Simulation summary

Within PW6B95-D3(BJ)//ωB97X-D3(BJ), the product complex of the gas-phase protolysis Ti(N(CH3)2)3Cp + HCOOH → Ti(N(CH3)2)2(HCOO)Cp + HN(CH3)2 (singlet) (remark: not checked against measurements) is found to have an enthalpy at 298 K relative to the separated reactants of -102.3 kJ/mol. An unsupported Ø 0.81 nm nanowire with [0001] axial orientation, made of Pt₂Al₃ (P3̄m1, no. 164) (17 atoms per repeat, as Al10Pt7) was studied in r²SCAN (remark: this method missed its lab check on elements' work functions), where its work function equals 4.54 eV. Within r²SCAN, an O atom (bonded to 1 In and 3 Zn; 3.61 Å from the defect) at an O vacancy with one H 2.5 Å away (charge -1; as H on metal; the missing O was bonded to 1 In and 3 Zn; the metals nearest to the vacant site are Zn at 1.5 Å, Zn at 1.7 Å, In at 2.1 Å, Zn at 2.1 Å and Zn at 3.1 Å) in amorphous In-Zn mixed oxide with a molar In-to-Zn ratio of 1:3 (remark: not checked against measurements; a learned potential made the glass; it may ionize in a larger cell; metals trap two of the electrons, and in HSE06 such forms are almost never as stable as charge +1; without the cell's charged background, about 0.2 eV higher per unit of positive charge; with the core hole its sign may differ) is found to have an initial-state O 1s binding-energy shift (relative to its element's mean in the defect-free film) of 0.27 eV and an initial-state O 1s binding-energy shift (relative to the same atom without the defect) of 0.07 eV. Within r²SCAN ΔSCF on r²SCAN+rVV10 geometries, a C atom (in C4H13NSi2; bonded to 3 H and Si; one of 4 alike) of reacted SiMe3(NHSiMe3) (split into C4H13NSi2 (on Ir) and 2 × CH3 (on Ir)) on bare Ir(111) (coverage 0.98 per nm²) (remark: not checked against measurements; other products may be lower; a charge-transfer final state, so the main line may lie higher) is found to have a core-level C 1s binding-energy shift (relative to C bonded to 3 H and Si in gaseous SiMe3(NHSiMe3), after adding the adsorbate-free surface's work function) of 0.00 eV. Within r²SCAN, a pair made of a Mg substitutional on Si and the Si vacancy in 4H-SiC (P6₃mc, no. 186) (on the quasi-cubic site of Si and the quasi-cubic site of Si, net spin 0 μB at charge 0 and 1 μB at charge -1, in a metastable form at charge 0) (remark: the same atoms are lower as another defect; may be a broken-symmetry spin state; such values missed their lab check) is found to have a relaxation energy (charge 0, from the geometry of charge -1) of 0.19 eV, a Huang Rhys factor (charge 0, from the geometry of charge -1) of 2.9, an effective phonon energy (charge 0, along the 0/-1 configuration coordinate) of 45 meV, a relaxation energy (charge -1, from the geometry of charge 0) of 0.27 eV, a Huang Rhys factor (charge -1, from the geometry of charge 0) of 4.1 and an effective phonon energy (charge -1, along the 0/-1 configuration coordinate) of 56 meV. F at the Σ17 (530)[001] symmetric tilt grain boundary in bcc Mo (interstitial, 1.15 solute atoms per nm²) was studied in r²SCAN + Landauer transport (remark: this method missed its lab check on pure metals' clean boundaries; may not be converged), where its specific resistance added to the clean boundary's equals 0.080 fΩ m², its specific resistance equals 0.940 fΩ m², its mean electron reflection probability equals 52.9 % and its Landauer conductance per area equals 0.5632 ×10¹⁵ S/m². NO-for-S substitution in a free-standing octahedral (1T) SnS₂ monolayer was studied in dielectric-dependent range-separated hybrid r²SCAN (remark: the same atoms are lower as another defect; such values missed their lab check), where its transition level above valence band (+1/0) equals 1.08 eV, its transition level below conduction band (+1/0) equals 2.50 eV and its transition level relative to the vacuum level (+1/0) equals -6.95 eV. Within harmonic transition-state theory on rev-vdW-DF2, the reaction Si2Cl6* → SiCl2SiCl3* + Cl* on Co/Si-terminated CoSi(100) precovered with 2.6 CH2CHCH2 per nm² (1.17 nm² cell) (remark: this method missed its lab check on clean surfaces' barriers; it may split as it lands; may be too fast, as any rise to the separated fragments isn't counted) is found to have a log10 of the forward rate constant in s⁻¹ (200 °C) of 10.1, a log10 of the forward rate constant in s⁻¹ (300 °C) of 10.6 and a log10 of the forward rate constant in s⁻¹ (400 °C) of 10.9.